| compound | system | functional | remark | result |
|---|---|---|---|---|
| cubic GaSb(110) on top of cubic Th3P4(110) | - | r2SCAN+rVV10 | - | work of separation 1.22 J/m²; shortest distance across 2.44 Å; interface dipole 0.34 eV |
| β-Al0.5Ga1.5O3/β-Al0.75In0.5Ga0.75O3, strained to β-Ga2O3 (010) | - | a dielectric-dependent hybrid + SOC | this method failed a lab check: barrier for holes | hole barrier from the first layer into the second 0.025 eV |
| I4/mmm In(110) on Pm-3m YbIn(100) | - | r2SCAN+rVV10 | - | work of separation 1.81 J/m²; shortest distance across 3.13 Å; contact potential 1.11 eV |
| H-terminated diamond(110) covered by YZn | - | r2SCAN | - | interface energy 0.25 J/m² |
| Al on Si(001) | - | r2SCAN | - | interface energy 1.01 J/m² |
| In2AsP(110) covered by Nb3Rh | - | r2SCAN | - | interface energy 0.37 J/m² |
| F-43m SiGe(110) on I41/amd ScVO4(101) | - | r2SCAN+rVV10 with HSE06 band edges | - | valence offset (film less substrate) 3.98 eV; conduction offset (film less substrate) 0.85 eV |
| cubic CdTe(100) on top of tetragonal HgCdTe2(001) [zincblende (100)] | - | r2SCAN+rVV10 | - | work of separation 1.40 J/m²; shortest distance across 2.82 Å; interface dipole 0.06 eV |
| cubic SiC2N4(111) on top of orthorhombic SrCaSi(001) | - | r2SCAN+rVV10 | - | work of separation 1.68 J/m²; shortest distance across 2.25 Å; interface dipole 0.43 eV |
| cubic BaF2(110)/half-Heusler NbFeSb(110) interface | - | r2SCAN+rVV10 with HSE06 band edges | - | valence offset (film less substrate) -5.89 eV; conduction offset (film less substrate) 1.69 eV |
| orthorhombic LaGaO3(110)/hexagonal WSe2(0001) interface | - | r2SCAN+rVV10 with HSE06 band edges | - | valence offset (film less substrate) -2.04 eV; conduction offset (film less substrate) 2.05 eV |
| a-ZrO1.45N0.36 on top of 4H-SiC | - | r2SCAN | a learned potential made the glass | insulator density 5.311 g/cm³; insulator's optical permittivity 5.245 |
| Mo in Ti at 550 K | - | r2SCAN | - | free energy of segregation to grain boundaries -0.405 eV; segregation energy at the deepest site -0.762 eV; volume added per dissolved atom -2.280 Å³ |
| cubic NbO(100) on top of hexagonal YGa2(10-11) | - | r2SCAN+rVV10 | - | work of separation 2.57 J/m²; shortest distance across 2.61 Å; contact potential -0.83 eV |
| Pt in place of Sc at the interface of ScSi(010) on Si(001) | 1.69×10¹⁴ per cm² | HSE06 | another sort of site lies lower; an idealized interface; the same calculation in r2SCAN failed its lab check | segregation energy (from the interior of ScSi) -0.91 eV |
| rhombohedral Pt3Te4(0001)/orthorhombic RuAs2(010) interface | - | r2SCAN+rVV10 with HSE06 band edges | this method failed a lab check: a barrier's change between two metals on one substrate | electron barrier 0.02 eV; hole barrier 0.98 eV |
| tetragonal BaTiO3(110) (distorted by relaxation) on top of rutile-type IrO2(100) | - | r2SCAN+rVV10 | this method missed its lab check | electronic permittivity of the film's bulk crystal along the normal 5.81 |
| cubic TaIr3(110) on top of rhombohedral B6P(01-12) | - | r2SCAN+rVV10 | this method failed a lab check: work of separation | work of separation 4.17 J/m² |
| Al0.75Ga0.25As/Ge, strained to Cd0.1875Mg0.8125S (110) | - | HSE06 + SOC | - | hole barrier from the first layer into the second -1.099 eV; theoretical first layer's gap 1.964 eV; theoretical second layer's gap 0.604 eV |
| trigonal La2O3(0001) on top of hexagonal Sr3GaN3(0001) | - | r2SCAN+rVV10 | - | work of separation 1.00 J/m²; shortest distance across 2.23 Å; interface dipole 0.93 eV |
| CaSi on CdTe(001) | - | r2SCAN | - | interface energy -0.74 J/m² |
| B1 HoS(100) on top of cubic ScAs(100) | - | r2SCAN+rVV10 | - | work of separation 1.92 J/m²; shortest distance across 2.73 Å; contact potential -1.96 eV |
| tetragonal ThOSe(001) on top of cubic TiCoSb(100) | - | r2SCAN+rVV10 | - | work of separation 2.17 J/m²; shortest distance across 2.40 Å; interface dipole 1.01 eV |
| YGa6 on Si(111) | - | r2SCAN | - | interface energy 0.50 J/m² |